DFT results

We ran LAK on α-quartz germanium oxide [P3₂21] (biaxial ε_∥ = +2%, (0001) plane) and found that its energy relative to the unstrained cell is 1.567 meV/atom and its mean in-plane stress, positive in tension is 1.425 GPa.

We ran LDA on B2 VRu and found that its net moment is 0.00 μB per atom.

We ran r²SCAN on orthorhombic Se₂MoO₉ [Cmmm] (remark: doubtful) and found that its density of states within about 0.4 eV of the Fermi level is 0.212 states/eV per atom.

When Ni3Cu3Sn2 [R3m] (at 3 GPa) is calculated with r²SCAN, the volume is 13.0 Å³ per atom.

We ran PET-OMAD-S+D3(BJ) (machine-learned potential) on tetragonal ordered CdSe₀.₅Te₀.₅ [P4̄m2] (biaxial ε_∥ = -0.8%, (001) plane) and found that its energy relative to the unstrained cell is 0.517 meV/atom and its mean in-plane stress, positive in tension is -0.345 GPa.

When rhombohedral PbMgSeTe [R3m] is calculated with rVV10, the mean electron mass is 0.30 electron masses.

We ran PBEsol on orthorhombic GeV₃C₃Sn [Pmm2] (under 4 GPa) and found that its density of states within about 0.2 eV of the Fermi level is 0.515 states/eV per atom.

When hexagonal niobium diboride is calculated with RPBE (remark: doubtful: it includes the strain energy of another functional's geometry), the energy of formation is -0.72 eV per atom. Experimentally, it has a formation enthalpy of -60 kcal/mol (298 K).

When CaCrO4 [I41/amd] (+0.75% biaxial strain in the (001) plane) is calculated with PBE (remark: doubtful), the hole mass (harmonic mean over directions) is 5.182 m_e.

We ran TPSS on tetragonal TaWN₂ [P4/mmm] and found that its density of states within about 0.2 eV of the Fermi level is 0.476 states/eV per atom.

When NiO2 [I4/m] is calculated with PBE+D3(BJ), the lattice constant a is 9.491 Å, the lattice constant c is 2.847 Å, the density is 4.699 g/cm³, the mean distance to the nearest neighbour is 1.859 Å and the shortest distance from Ni to another atom is 1.841 Å.

When hexagonal EuCo₂Al₉ [P6/mmm] (under 10 GPa) is calculated with PBEsol, the calculated band gap is 0.00 eV.